Computed values

Q: What does r²SCAN+SOC give for a neutral Se vacancy (V_Se) (site 3 of 5) in a sheet of Pt4S3Se5 (pure-element reservoirs, 36-atom supercell) (remark: doubtful: it includes the strain energy of another functional's geometry)?
A: The energy of formation is 2.10 eV.